{"compound": "Bi₂Sr₄Se", "space_group": "I4/mmm", "method": "PBEsol+D3", "remark": "doubtful: it includes the strain energy of another functional's geometry", "heat of formation [eV/atom]": -1.2}
{"compound": "Hf2NiRh", "space_group": "P4/mmm", "method": "RPA@r2SCAN", "heat of formation [eV/atom]": -0.6}
{"compound": "Sb₃Se₄", "space_group": "P6₃/m", "method": "HSE06", "heat of formation [eV/atom]": 0.0}
{"compound": "Au₂AgCsSe₂", "space_group": "C2/m", "system": "C2/m ordering, 33% unlike pairs", "method": "r2SCAN", "heat of formation [eV/atom]": -0.5}
{"compound": "ordered ScP₀.₅Sb₀.₅", "space_group": "P6₃/mmc", "method": "PET-OMat-S (machine-learned potential)", "heat of formation [eV/atom]": -1.2}
{"compound": "MoHfCa₂O₆", "space_group": "Fm3̄m", "method": "PBEsol", "heat of formation [eV/atom]": -2.8}
{"compound": "PtRuCa₂O₆", "space_group": "C2/m", "method": "mBEEF", "heat of formation [eV/atom]": -1.9}
{"compound": "Au3Sn", "space_group": "Fm-3m", "method": "HSE06", "heat of formation [eV/atom]": 0.0}